## tetragonal O12Pb2SnSr2Ti2Zr [I4mm, tetragonal]
PBEsol+U results
remark: doubtful: it includes the strain energy of another functional's geometry
formation energy referenced to the P4mm phases of SrPbZrTiO6 and SrPbSnTiO6: -8.966 meV/atom